Computed values

| Formula | Space group | Method | Calculated band-gap energy [eV] |
|---|---|---|---|
| Sr3Pb2Ti6SnO18 | P3m1, trigonal | HSE06 | 2.68 |
| Ca2BeSi2O7 | P-421m, tetragonal | HSE06 | 6.89 |
| TlGe2PTe4 | R3m, rhombohedral | HSE06 | 0.52 |
| CsAgCuNbTe4 | Ama2, orthorhombic | r²SCAN+rVV10 | 1.20 |